Formula  Space group  Case  Method  Result
orthorhombic Sc5Bi4Se  Immm  -  GAM  calculated band gap 0.0 eV
monoclinic C4H10Cl2N10Zn  C2/c  at p = 16 GPa  r2SCAN+rVV10  calculated smallest direct gap 4.481 eV